Simulation summary

ωB97X-D3(BJ) run on insertion reaction Sn(CH3)4 + SiHCl → Sn(SiHClCH3)(CH3)3 in the gas phase finished: reaction entropy at 298 K and 1 bar = -147.5 J/(mol K), zero-point contribution to the reaction enthalpy = 12.2 kJ/mol
ωB97X-D3(BJ) run on gas-phase reaction Si(CH3)2(N(CH3)2)2 + SiCl(OSiH3)3 → SiCl(CH3)2(N(CH3)2) + Si(OSiH3)3(N(CH3)2), second reactant: a molecular model of a chloride; surface modeled: silica finished: reaction entropy at 298 K and 1 bar = 2.7 J/(mol K)